DFT results

1. amorphous Al2O3 with 7.2 OH per nm², bis(acetylacetonato)dioxomolybdenum adsorbed on a full inhibitor layer of aniline (bound by aniline + OH* → C6H6N* + H2O; 4.5 per nm²), less one molecule per cell,, 1.11 nm² cell: optB88-vdW//r²SCAN+rVV10 (remark: not checked against measurements; crowded by its periodic images; one patch of a glass that a learned potential made; the slab has a lower form) adsorption energy of the intact molecule, negative when bound -1.11 eV
2. clean Ru(0001) surface, reaction Hf(NMe2)4 → C8H23HfN4* + H* (by C-H scission; Hf(NMe2)4 = tetrakis(dimethylamido)hafnium) at a full inhibitor layer of CF3C2H4SH (bound by CF3C2H4SH → C3H4SF3* + ½ H2; 5.7 per nm²), less one molecule per cell,, 1.57 nm² slab cell, gas phase at 10 Pa: transition-state theory on rev-vdW-DF2//r²SCAN+rVV10 (remark: not checked against measurements; a product has no bond to the surface, and might desorb; an unconfirmed saddle; the reference layer relaxed to a lower form; with estimated vibrations) base-10 logarithm of the reverse rate coefficient in s⁻¹ at 250 °C 1.1
3. TiN(111), with a full layer of O in the places of the next N, and H on one O in three, reaction Ru(acac)2(CO)2 → Ru(acac)2(CO)* + CO (Ru(acac)2(CO)2 = bis(acetylacetonato)dicarbonylruthenium), 1.62 nm² cell, gas at 10 Pa: transition-state theory on rev-vdW-DF2//r²SCAN+rVV10 (remark: this method missed its lab check on sticking probabilities; the saddle may be that of another motion; with estimated vibrations) log10(k/s⁻¹) from the adsorbed state at 250 °C -7.0
4. a-Si3N4 with 4.3 NH2/nm² and 4.3 NH/nm², reaction N-H* + Ru(dmpd)2 → N-Ru(dmpd)* + Hdmpd (Ru(dmpd)2 = bis(2,4-dimethylpentadienyl)ruthenium), 1.16 nm² slab cell, gas phase at 10 Pa: transition-state theory on optB88-vdW//r²SCAN+rVV10 (remark: r2SCAN+rVV10 missed its lab check on sticking probabilities; an upper limit; its edge-sharing tetrahedra may be unusually reactive; one patch of a glass that a learned potential made; the slab has a lower form) base-10 logarithm of the per-site net rate in s⁻¹ at 150 °C, assuming no competing reactions -2.6, base-10 logarithm of the per-site net rate in s⁻¹ at 250 °C, assuming no competing reactions -2.5, base-10 logarithm of the per-site net rate in s⁻¹ at 350 °C, assuming no competing reactions -2.4
5. a-WO3 with 4.1 OH/nm² (W native oxide model), reaction O-H* + MoCl5 → O-MoCl4* + HCl at a full inhibitor layer of trimethoxy(propyl)silane (bound by Si(nPr)(OMe)3 + H* → SiC5H13O2* + CH4O; 2.0 per nm²), surface cell area 1.46 nm²: r²SCAN+rVV10 (remark: not checked against measurements; a surface atom is drawn up, over an unknown barrier; one patch of a glass that a learned potential made) E(adsorbed products) − E(separated reactants) -0.45 eV, overall reaction energy, separated reactants to separated products 0.23 eV
6. clean Cu(111) surface, reaction Al(iBu)3 → C12H26Al* + H* (by C-H scission; Al(iBu)3 = triisobutylaluminium) at a full inhibitor layer of aniline (bound by aniline → C6H6N* + ½ H2; 5.4 per nm²), less one molecule per cell,, surface cell area 1.48 nm²: r²SCAN+rVV10 interatomic distance between the reacting carbon and hydrogen atoms at the transition state 1.83 Å, interatomic distance between the reacting hydrogen and copper atoms at the transition state 3.01 Å, interatomic distance between the reacting carbon and copper atoms at the transition state 4.12 Å
7. dried amorphous SiO2, with strained, exposed Si and 1.4 free OH per nm², reaction O-H* + RuCp2 → O-Ru(C5H5)* + CpH (RuCp2 = bis(cyclopentadienyl)ruthenium), 1.45 nm² cell: r²SCAN+rVV10 (remark: this method missed its lab check on barriers; one patch of a glass that a learned potential made; the slab has a lower form) energy barrier with respect to the adsorbed state 2.03 eV, saddle-point energy relative to the isolated reactants 1.19 eV
8. F-terminated amorphous HfO2 (6.7 F nm⁻²), reaction [C4H9S]* + MoO2Cl2 → Cl* + [C4H9S]MoO2Cl at a full inhibitor layer of butanethiol (bound by BuSH + F* → C4H9S* + HF; 4.2 per nm²), 1.19 nm² slab cell, gas phase at 10 Pa: transition-state theory on optB88-vdW//r²SCAN+rVV10 (remark: not checked against measurements; one patch of a glass that a learned potential made; the slab has a lower form; with estimated vibrations) Ea for desorption of the gaseous product (Arrhenius, 400 °C) 1.29 eV, log10(k_des/s⁻¹) of the gaseous product at 400 °C 10.0
9. clean W(110) surface, H2 adsorbed on a full inhibitor layer of trimethoxy(phenyl)silane (bound by SiPh(OMe)3 → SiC9H13O3* + ½ H2; 1.3 per nm²), surface cell area 1.48 nm²: r²SCAN+rVV10 (remark: this method missed its lab check on layers' densities and losses; some of the layer's molecules broke further as it was packed) adsorption energy of the intact molecule, negative when bound -0.10 eV
10. OH-covered wurtzite CoO(0001) (5.7 bridging OH/nm²) as a model for the native oxide on Co, reaction [C4H9O3P]H* + MoO2Cl2 → [C4H9O3P]MoOCl2(OH)* at a full inhibitor layer of butylphosphonic acid (bound by BuPO3H2 → PC4H10O3* + H*; 2.8 per nm²), surface cell area 1.40 nm²: optB88-vdW//r²SCAN+rVV10 (remark: not checked against measurements; this method nearly closes the oxide's gap) saddle-point energy relative to the isolated reactants -1.10 eV, energy barrier with respect to the adsorbed state 0.15 eV
11. Si(100)-(2×1), with one OH and one H on each dimer, and every OH on the same side of the row, reaction Si-H* + MoCl5 → Si-Cl* + MoHCl4 at a full inhibitor layer of (dimethylamino)trimethylsilane (bound by SiMe3(NMe2) + H* → SiC3H9* + C2H7N; 3.4 per nm²), 1.18 nm² cell, gas at 10 Pa: transition-state theory on HSE06-D3(BJ)//r²SCAN+rVV10 (remark: not checked against measurements; from a constrained structure, not a true saddle; with estimated vibrations) log10 of the reactive sticking coefficient at 400 °C -26.3
12. clean Mo(110) surface, MoO2Cl2 adsorbed on a full inhibitor layer of phenylphosphonic acid (bound by PhPO3H2 → PC6H6O3* + ½ H2; 2.0 per nm²), surface cell area 1.54 nm²: rev-vdW-DF2//r²SCAN+rVV10 (remark: not checked against measurements) adsorption energy of the intact molecule, negative when bound -2.06 eV
13. clean Co(0001) surface, reaction [C2H5O]* + HfCl4 → Cl* + [C2H5O]HfCl3 at a full inhibitor layer of ethanol (bound by EtOH → C2H5O* + ½ H2; 5.4 per nm²), 1.47 nm² slab cell, gas phase at 10 Pa: transition-state theory on optB88-vdW//r²SCAN+rVV10 (remark: not checked against measurements; a lower path may exist; from a constrained structure, not a true saddle; the top may be a constrained point on the way into the layer; with estimated vibrations) log10(k/s⁻¹) from the adsorbed state at 250 °C 4.1, log10 of the reactive sticking coefficient at 250 °C -8.8